First-principles data

According to TPSS, PbTiSe₃ (Pm-3m, cubic) has an average DOS within approximately ±0.2 eV of the Fermi level of 0.468 states/eV per atom.
At the PBEsol level, RuPd₂Pt₆ (Immm, orthorhombic) (remark: doubtful) shows an average DOS within approximately ±0.2 eV of the Fermi level of 1.792 states/eV per atom and a maximum local spin moment of 0.729 Bohr magnetons.
According to r2SCAN, Co₃Cd₂ (P4/mmm, tetragonal) has an average DOS within approximately ±0.2 eV of the Fermi level of 0.547 states/eV per atom and a maximum local spin moment of 2.123 Bohr magnetons.
At the PBEsol level, HfGe₂ (I4/mmm, tetragonal) shows an average DOS within approximately ±0.2 eV of the Fermi level of 0.777 states/eV per atom, an average band velocity magnitude at EF of 4.876 10⁵ m/s and a relative energy vs. the Cmcm polymorph of 214.2 meV/atom.
At the M11-L level, Ge₂Si₅C (P3m1, trigonal) shows an average DOS within approximately ±0.2 eV of the Fermi level of 0.052 states/eV per atom.
At the HSE12 level, MoSi2-type Cr₂Al (+2% [100] uniaxial strain) shows an average DOS within approximately ±0.2 eV of the Fermi level of 0.399 states/eV per atom and an average band velocity magnitude at EF of 5.526 10⁵ m/s.
At the PBEsol level, KNi₂S₂ (I4/mmm, tetragonal) shows an average DOS within approximately ±0.2 eV of the Fermi level of 1.122 states/eV per atom.
According to PBEsol, CoPd₂Ni₅ (Cmmm, orthorhombic) has an average DOS within approximately ±0.2 eV of the Fermi level of 1.399 states/eV per atom, a spin polarisation in the vicinity of the Fermi level of -76.07 % and a maximum local spin moment of 1.825 Bohr magnetons.
At the PBEsol level, In₂GaSbAs₄ (I-42m, tetragonal) shows an average DOS within approximately ±0.2 eV of the Fermi level of 0.269 states/eV per atom.
At the r2SCAN+D3(BJ) level, TaTi₂Se₄Te₂ (P3m1, trigonal) ((0001) biaxial strain, ε = +2%) (remark: doubtful: the average over energy may be far from the value at the Fermi level itself, and can even change the other way) shows an average DOS within approximately ±0.2 eV of the Fermi level of 0.752 states/eV per atom.
According to PBEsol, Zr₄Pd₅In (P4/mmm, tetragonal) (-1% [110] uniaxial strain) has an average DOS within approximately ±0.2 eV of the Fermi level of 0.984 states/eV per atom, a total energy per atom referenced to zero strain of 0.274 meV/atom and a stress along the uniaxial loading direction (positive for tension) of -0.117 GPa.
At the PBEsol+D3(BJ) level, BaAuSn (P6₃/mmc, hexagonal) shows an average DOS within approximately ±0.2 eV of the Fermi level of 1.078 states/eV per atom.
According to PBEsol, Fe4ZnGa3 (R-3m) has an average DOS within approximately ±0.2 eV of the Fermi level of 1.184 states/eV per atom, a spin polarisation in the vicinity of the Fermi level of -74.68 % and a maximum local spin moment of 1.284 Bohr magnetons.
According to LDA, VRhTe (F-43m) has an average DOS within approximately ±0.2 eV of the Fermi level of 1.331 states/eV per atom, an average band velocity magnitude at EF of 1.732 10⁵ m/s, a spin polarisation in the vicinity of the Fermi level of 99.89 % and a maximum local spin moment of 2.204 Bohr magnetons.
At the GAM level, TaPt (Pm-3m, cubic) shows an average DOS within approximately ±0.2 eV of the Fermi level of 1.392 states/eV per atom and an average band velocity magnitude at EF of 3.884 10⁵ m/s.
At the OFR2 level, Cu₃Se₂ (R32, rhombohedral) (at a pressure of 8 GPa) shows an average DOS within approximately ±0.2 eV of the Fermi level of 0.815 states/eV per atom.